DFT results

According to r2SCAN, YInO3 (P63cm) (partner: Cu(111)) has a work of adhesion to Cu(111) by r2SCAN of 0.88 J/m², a wetting ratio with Cu(111) by r2SCAN of 0.28 and an energy of the interface with Cu(111) by r2SCAN of 1.92 J/m².